Computed values

We ran r2SCAN on PBEsol geometries on randomly placed Rh atoms on Cu sites in Cu (space group Fm-3m) (12.0 per 100 lattice sites) and found that its density of states at the Fermi level is 0.39 states/(eV atom).